rhombohedral BiPbAsS in R3m, No. 160 by rev-vdW-DF2 → E_form -0.28 eV/atom
BaB2C8 in Amm2 by HSE06 → E_form -0.17 eV/atom
cubic PtTiSi in F-43m, No. 216 by r2SCAN → E_form -1.06 eV/atom
tetragonal Co4Mn2HfSc in P4/mmm, No. 123 by r2SCAN → E_form -0.28 eV/atom
tetragonal Cd2AsI in I-42d, No. 122 by HSE06+D3 → E_form -0.28 eV/atom
Be3Se2S in Cmc21 by HSE06 → E_form -1.01 eV/atom
monoclinic TaHg4Bi2O3F7 in Pc, No. 7 by r2SCAN+rVV10 → E_form -2.05 eV/atom
monoclinic WVTi2C4 in P2/m, No. 10 by r2SCAN → E_form -0.65 eV/atom
rhombohedral Al2BaSb2O7 in R32, No. 155 by r2SCAN+rVV10 → E_form -2.58 eV/atom
monoclinic Sc2Ca3S5 in C2/m, No. 12 by r2SCAN+rVV10 → E_form -2.31 eV/atom
monoclinic Hg4As6O11 in C2/c, No. 15 by r2SCAN+rVV10 → E_form -1.00 eV/atom
Rb2RuNOF5 in I4mm by optB86b-vdW → E_form -2.06 eV/atom